Calculated properties

α-cristobalite SiO2(101) surface with 4.9 single silanol groups per nm², band of the Si-O stretch of OH bonded to Si (mixed with the bend of OH bonded to Si; motion of the slab's own bonds; 8 modes per cell) at the reacting site before the step O-H* + HfI4 → O-HfI3* + HI, 1.6 nm² cell | rev-vdW-DF2 (remark: such values missed their lab check in r2SCAN+rVV10) | mean harmonic wavenumber weighted by IR intensity 898 cm-1